Calculated properties

Calculations on AgZn5 (F-43m, #216) with RPA@r2SCAN yield a total-energy difference E − E_P-62m of 87.99 meV/atom.